Computed values

Formula  Space group  System  Theory  Remark  Result
AlI3 adsorbed on Al-terminated Al3Ta(110) precovered with 15.1 F per nm²  -  1.4 nm² cell  optB88-vdW//rev-vdW-DF2  the same calculation in rev-vdW-DF2 missed its lab check on clean surfaces; the surface itself rearranges; the layer rearranges into a lower form than its reference; it may split as it lands; the layer has a lower arrangement that the search missed; the search may have missed a lower arrangement of the layer; may include a further rebuilding of the surface  adsorption energy, with more negative values meaning stronger binding -0.80 eV
atomic silicon on Ru(10-11)  -  1.5 Si/nm², most stable site  rev-vdW-DF2  -  lowest of the three Si normal-mode frequencies in a rigid host 262 1/cm; second lowest of the three Si normal-mode frequencies in a rigid host 272 1/cm; vibrational wavenumber of Si in the frozen host (highest of its three modes) 292 1/cm
(101) surface of α-cristobalite SiO2 at a coverage of 4.9 NH2 nm⁻²  -  reaction N-H* + ZrCp(NMe2)3 → N-Zr(C5H5)(NMe2)2* + HNMe2 (first ligand exchange), calculated in a cell of 1.63 square nanometers  HSE06-D3(BJ)//r2SCAN+rVV10  r2SCAN+rVV10 missed its lab check on barriers; the surface is metastable, as it has a lower form  activation energy from the adsorbed state 0.49 eV; energy of the activated complex with the isolated reactants taken as zero -0.47 eV; ΔE‡_rev (adsorbed products → TS) 0.52 eV; overall barrier height including desorption, max(E_j − E_i) over all states i and later states j 0.49 eV
protonolysis reaction HfF4 + CH3CH(CH3)OH → Hf(CH3CH(CH3)O)F3 + HF in the gas phase  -  -  transition-state theory with Eckart tunneling on PBE0-D3(BJ)//ωB97X-D3(BJ)  the same calculation in ωB97M-V missed its lab check on rates; overstated, as the saddle lies below the reactants  log10 k at 100 °C (high-pressure limit, k in cm³ molecule⁻¹ s⁻¹) -13.6; log10 k at 200 °C (high-pressure limit, k in cm³ molecule⁻¹ s⁻¹) -13.8; log10 k at 300 °C (high-pressure limit, k in cm³ molecule⁻¹ s⁻¹) -14.0; log10 k at 400 °C (high-pressure limit, k in cm³ molecule⁻¹ s⁻¹) -14.2
gas-phase abstraction Co(EtCp)2 + CH3 → Co(cyclo[C(CHCH3)CHCHCHCH])(EtCp) + CH4  -  -  r2SCAN-D4//ωB97X-D3(BJ)  the same calculation in ωB97M-V missed its lab check on activation energies  activation enthalpy at 298 K relative to the separated reactants on the triplet surface 10.3 kJ/mol
Ir  Fm-3m  cleavage through a sheet of interstitial H in the (100) plane, 13.54 H per nm² or 1 per primitive cell of the plane, neutral cell, cut between atomic planes 1.92 Å apart  PBEsol on rescaled r2SCAN geometries  -  relaxed ΔW_sep per H atom (bulk-to-surface E_seg, negative if embrittling) -1.86 eV; relative change in relaxed cleavage energy compared with the pristine crystal -60.9 %
amorphous InGaZnO4 with 6.9 OH per nm²  -  N atom (in C4H13N2OTi; bonded to 2 C and Ti) of the adsorbed product of the step O-Ti(NMe2)3* + H2O → O-Ti(NMe2)2(OH)* + HNMe2 (earlier: Ti(NMe2)4 binds at O-H and loses NMe2 as HNMe2), coverage 0.86 per nm²  PBEsol ΔSCF on r2SCAN+rVV10 geometries  not checked against measurements; one small patch, and a learned potential made the glass; the surface is metastable, as it has a lower form; the product may have lower forms  N 1s BE shift (ref. N bonded to 2 C and Ti in TDMAT gas) -0.18 eV
the reaction H2O2* → OOH* + H* on Co(0001)  -  -  harmonic transition-state theory on optB88-vdW//rev-vdW-DF2  the same calculation in rev-vdW-DF2 missed its lab check on barriers; only an estimate, as no saddle converged; a reactant or product has no intact minimum; further bonds break past the saddle  log10 of the forward rate constant in s⁻¹ at 200 °C 6.7; log10 of the forward rate constant in s⁻¹ at 300 °C 7.8; log10 of the forward rate constant in s⁻¹ at 400 °C 8.6; log10 of the reaction probability per gas-surface collision at 300 °C -2.5
Ruddlesden-Popper Sr5Ti4O13 supercell (2 f.u.) containing 2 La and 2 Na on the Sr sublattice  -  lowest arrangement found, stress-free, space group Cc, the ideal Ruddlesden-Popper cell's axes a ≤ b, single domain at 0 K and fixed strain  GGA-PBEsol  the same calculation in r2SCAN+rVV10 missed its lab check; the cell is polar, so this may be a frozen ferroelectric's response; its symmetry isn't settled  orientationally averaged static dielectric constant 115; static κ along the a axis 160; static permittivity ε_b 160; static relative permittivity along the c axis 26.1
diamond cubic elemental silicon  Fd-3m, cubic  Ir on a lattice site (IrSi), μ_tot(q = 0) = 1 μB, μ_tot(q = -1) = 0 μB  HSE  from an extrapolated curve; such barriers missed their lab check, and real ones can be far lower  classical electron trapping barrier from configuration-coordinate potential energy curves, defect charge 0 before capture 0.00 eV
monoclinic hafnium(IV) oxide  P21/c, monoclinic  S–Cu complex (S_O–Cu_i), net charge +1, at the O lattice position having 3 Hf atoms 2.04 to 2.14 Å away  r²SCAN  -  O QTAIM charge (single atom, 2.8 Å from the defect centre, lower-valued of 2 site types there) -1.36 e; partial charge q from Bader analysis of one O atom 2.8 Å away from the defect center, the higher in signed value of 2 types there -1.30 e; q_Bader(O) for one atom 3.0 Å from the defect center -1.30 e; q_Bader(O) for one atom 3.4 Å from the defect center -1.29 e; q_Bader(O) for one atom 3.5 Å from the defect center -1.35 e; q_Bader(O) for one atom 3.6 Å from the defect center -1.30 e
an N vacancy with added 2 H near the interface of SiO2 on the polar faces of GaN  -  1.3 Å into the GaN from interface 1, the Ga face, (0001), of GaN against SiO2  HSE  one site in one model; the defect moves or rebonds away from this site; includes a wider rearrangement of the stack; its depth differs with its charge; not checked against measurements  energy released on binding 2 free H atoms at constant charge +1 5.43 eV
the gas-phase dissociative ionization e⁻ + SbH(tBu)2 → SbH(tBu) + tBu⁺ + 2 e⁻  -  -  B2GP-PLYP-D3(BJ)//ωB97X-D3(BJ)  not checked against measurements  thermochemical onset at 0 K 8.73 eV
β-Si3N4(0001) surface terminated with 6.0 OH and 6.0 NH per nm²  -  band of the rock of CH3 bonded to N (the 3rd highest in wavenumber of 3 such; 6 modes per cell) at the reacting site after the step O-H* + Hf(NMe2)4 → O-Hf(NMe2)3* + HNMe2, cell covering 1.5 square nanometres  GGA-PBEsol  not checked against measurements; the product may have lower forms; rough, from few k-points  infrared intensity per cell, sum of the two in-plane polarizations 6.4 km/mol
amorphous In-Ga-Zn oxide (In:Ga:Zn = 1:4:1)  -  O atom (neighbours Ga at 1.84 Å (which has 4 O), Zn at 1.92 Å (4 O), In at 2.26 Å (5 O)), defect-free, quenched sample 5, 1 eV broadening, energy scale calibrated to ZnO's measured peak  r2SCAN with a full core hole  not checked against measurements; a learned potential made the glass  maximum cross-section σ_max of the 1st of 4 O K-edge absorption peaks 1.02 Mb; O K-edge XAS peak cross-section (peak 2 of 4) 0.77 Mb; photoabsorption cross-section σ at the 3rd of 4 O K-edge peaks 0.44 Mb; cross section at the 4th of 4 maxima in the O K-edge XANES 0.47 Mb
cubic Y2O3  Ia-3  Al on Y's site, charge +1, spin 1/2, on the Y site with 6 O at a mean 2.28 Å, about C1 symmetry, nucleus: Y with 6 O at 2.23 to 2.40 Å, 2.34 Å from the atom with the most spin  HSE  -  Voronoi spin population of the atom -0.007 electrons; l = 0 projected spin population in the atom's PAW sphere -0.001 electrons; site-projected net spin of p character (PAW sphere) -0.005 electrons; d-projected spin magnetization within the atom's PAW sphere -0.007 electrons
clean InAs(110)  -  reaction N2H4 → NHNH2* + H* (dissociative adsorption), cell cross-section 1.57 nm² parallel to the surface  transition-state theory on ωB97M-V//r2SCAN+rVV10  r2SCAN+rVV10 missed its lab check on barriers  log10 of the reaction rate per free site in s⁻¹ from the gas at 1 Torr and 300 °C -6.2; log10 of the reaction rate per free site in s⁻¹ from the gas at 1 Torr and 400 °C -5.1; log10 of the rate constant in s⁻¹ from the adsorbed state at 100 °C -14.7; log10 of the rate constant in s⁻¹ from the adsorbed state at 200 °C -9.1; log10 of the rate constant in s⁻¹ from the adsorbed state at 300 °C -5.5; log10 of the rate constant in s⁻¹ from the adsorbed state at 400 °C -2.9
HfZrO4  Pc  F on O's site next to Y on Zr's site, polar orthorhombic phase, Hf and Zr in alternate (001) planes, charge -1, spin 1/2, on the O site with 1 Hf and 2 Zr at a mean 2.11 Å, about C1 symmetry, nucleus: Hf with 7 O at 2.06 to 2.23 Å, 3.39 Å from the atom with the most spin  PBEsol on HSE06 geometries  hardly checked against measurements for such a metal; this charge is never the stable one; the isotropic part lacks core polarization  ¹⁷⁷Hf isotropic hyperfine parameter a_iso 24.3 MHz; ¹⁷⁷Hf anisotropic hyperfine parameter b (A∥ = a + 2b) -1.00 MHz
an extra Sc atom in amorphous Si2N2O  -  charge +1, mean over cells  DD-PBE0 on r2SCAN geometries  not checked against measurements; a learned potential made the glass; a lower path may be missing; the guest binds to a flaw of the glass in some cells; the glass settles at the lowest site, which raises the barrier; an electronic state is unsure  overall barrier to travel 10 Å from the most stable position 4.04 eV
unpassivated Al(111) surface  -  reaction TaCl5 → TaCl4* + Cl* (dissociative adsorption), cell cross-section 1.10 nm² parallel to the surface  r2SCAN+rVV10  this method missed its lab check on barriers  activation energy from the adsorbed state 0.09 eV; ΔE‡ measured from the infinitely separated reactants -1.21 eV; reverse activation energy 0.42 eV; overall reaction barrier, maximum energy rise from any state to a subsequent state 0.09 eV
zinc-blende InP  F-43m  interstitial H, charge +1  HSE06 (partly with r2SCAN force constants) + T-matrix  not checked against measurements; the defect's scattering is probably a little low; a charged defect's resonance can depend on the cell's size; rough, as an atom is too loosely held to be harmonic  frequency of the lowest phonon-scattering resonance, sharp or broad, determined from scattering phase shifts 1.5 THz
amorphous gallium zinc oxide with an atomic Ga:Zn ratio of 5:1  -  Ga atom (bonded to 4 O; 3.37 Å from the defect) at an O vacancy (charge +2; the missing O was bonded to 3 Ga; nearest metals Ga at 1.9 Å, Ga at 2.6 Å, Ga at 2.8 Å, Ga at 3.0 Å and Ga at 3.0 Å)  HSE06 on r2SCAN geometries  such values missed their lab check; a learned potential made the glass; includes a lasting rearrangement of the glass  ⁷¹Ga quadrupolar coupling constant C_Q -14.9 MHz
ZrSi2 (zirconium disilicide)  Cmcm, orthorhombic  Na in an interstitial position (Na_i)  RPBE on r2SCAN geometries  not checked against measurements; it pushes an atom of Si off its site  solution energy of Na relative to bulk Na 4.41 eV
2H-aluminium nitride  -  N–N complex (N_i–N_i), charge +2, Cs symmetry, local vibrational mode: the highest of 4, shared by the defect's N and N  r²SCAN  -  mode kinetic energy fraction on one of the two defect N atoms 0.53; modal KE fraction on the other defect N 0.42; fraction of the mode's kinetic energy on one N atom 1.34 Å from the defect N atom 0.04; angle between the c axis and the displacement of one of the two N atoms in the defect 14 degrees
rock-salt PbSe  Fm-3m  interstitial K, in the growth that favours it most, with chemical potentials relative to the elements of -1.45 eV for K  r2SCAN+rVV10 with HSE06 band edges + a hydrogenic model with r2SCAN's band mass  a lower state may be missing; not checked against measurements  ΔE_f(q = 0) with the Fermi energy at the VBM 2.30 eV
CuInP2S6-type monolayer of CuYP2Se6  -  relaxed from a polar starting point, upward polarization  r²SCAN  the same calculation in r2SCAN+rVV10 missed its lab check; another form is lower than the polar one  upward off-centering of the mobile cation from the layer center 1.243 Å
3C-carborundum  -  Co-for-Si substitution (CoSi), 3C polytype, charge -2, spin 3/2, about Td symmetry, nucleus: Co with 4 C at 2.02 Å, part of the defect and with the most spin  r2SCAN on HSE06 geometries  transition-metal guests' couplings missed their lab check; the orbital term is left out, and may be large; in a test radical the isotropic part was over 25% off the all-electron value  isotropic hyperfine coupling constant of ⁵⁹Co -55.4 MHz; ⁵⁹Co anisotropic HFCC T (A_∥ = a_iso + 2T) 0.00 MHz
HfO2/SiO2 dielectric stack on the (001) surface of Si0.5Ge0.5 constrained in plane to the Si lattice constant  -  Hf atom (bonded to 7 O at 2.07 to 2.30 Å; 4.0 Å into the amorphous HfO2 from the SiO2/HfO2 interface nearest the channel's upper face) in a stack  HSE  one small model of the interface; the alloy is an ordered stand-in  ground-state intrinsic atomic orbital (IAO) charge on the hafnium atom 1.55 e
interstitial H near the Ge(001)/GeO2 interface  -  depth 7.7 Å in Ge (interface 2), bonded to 2 Ge in charge state +1 and to 1 Ge in charge state -1  r²SCAN  one site in one model; a metastable level in HSE06; the same calculation in HSE06 missed its lab check  +1/0 CTL with respect to the VBM of Ge 0.23 eV
antipolar orthorhombic (Pbca) ZrO2 with Er on 6.25% of the cation sites and compensating vacancies on 1.56% of the O sites  -  clamped to the polar phase's (001) plane at +2% biaxial strain, in its own lowest orientation, one quasi-random Zr30Er2O63 cell  DFT-LDA  not checked against measurements  pseudocubic short-axis length 4.922 Å; intermediate edge length of the pseudocubic cell 5.131 Å; largest of the three pseudocubic cell lengths 5.324 Å
Nb  Im-3m  Ti-O pair (Ti on Nb's site and interstitial O), 108-site supercell  r²SCAN  -  Ti–O distance in the lowest-energy configuration found 1.95 Å
acidic Si–O hydrolysis (cluster: SiF3-OSiH3, model for: SiO2, etchant: aq. H3O⁺)  -  no additional explicit H2O molecules, 1 mol/L etchant, associative route  r2SCAN-D4/SMD//B3LYP-D4  this method missed its lab check; the change with temperature is unreliable; with so few waters the barrier may be far off  log10 of the per-bond transition state theory rate in s⁻¹ at 80 °C in 1 M etchant -4.6; log10 of the per-bond transition state theory rate in s⁻¹ at 160 °C in 1 M etchant -2.5